{"compound": "Bi₂Ag₂O₂SSe", "space_group": "P4mm", "method": "HSE06+D3(BJ)", "remark": "doubtful: it includes the strain energy of another functional's geometry", "E_f [eV per atom]": -0.72}
{"compound": "Al₂MoNaF₆", "space_group": "Fm3̄m", "method": "optB86b-vdW", "magnetic moment per atom [μB per atom]": 0.30}
{"compound": "LiCa2NSe", "space_group": "P4/mmm", "method": "r²SCAN+D3(BJ)-ATM", "remark": "doubtful", "static dielectric constant ε_0": 19.3}
{"compound": "Ta3Cu2", "space_group": "I4/mmm", "system": "on the lattice of V3Cu2", "method": "HSE06", "N(E) within ~0.2 eV of E_F [states/eV per atom]": 0.392}
{"compound": "Nb₃AgO₈", "space_group": "C2/c", "method": "PBEsol", "static dielectric constant ε_0": 32.5}
{"compound": "CdAg₂GeTe₂Se₂", "space_group": "C2", "system": "(100)-plane biaxial strain: +1.5%", "method": "PET-OMAD-S (machine-learned potential)", "remark": "without LO-TO splitting", "ω_max(Γ) [cm⁻¹]": 242}
{"compound": "Bi2Te2O7", "space_group": "C2/m", "system": "+2% uniaxial strain along [100]", "method": "r²SCAN", "lattice parameter along the a axis [Å]": 8.325, "b lattice parameter [Å]": 7.820, "cell length c [Å]": 5.769, "crystallographic density D_x [g/cc]": 7.026, "average nearest-neighbor distance [Å]": 2.012, "min. Te–1NN distance [Å]": 1.895}
{"compound": "ZrInSn", "space_group": "Cmcm", "method": "vdW-DF-cx", "N(E) within ~0.2 eV of E_F [states/eV per atom]": 0.518}
{"compound": "Sn₂LiKBr₆", "space_group": "R3", "method": "r²SCAN", "lowest ω_opt(Γ) (< 0 if imaginary) [cm⁻¹]": 29.36, "direction-averaged optical dielectric constant": 3.833, "polarization-averaged long-wavelength refractive index": 1.958}
{"compound": "LaY3Co4", "space_group": "Imm2", "method": "PBEsol", "bulk modulus [GPa]": 86}
{"compound": "Ir₂MoTa", "space_group": "Cmmm", "method": "AM05", "remark": "doubtful: it includes the strain energy of another functional's geometry", "E_f [eV per atom]": -0.44}
{"compound": "Zn₂ZrTi", "space_group": "Fm3̄m", "method": "r²SCAN", "remark": "doubtful", "Fermi-surface average of v_F [10⁵ m/s]": 2.616}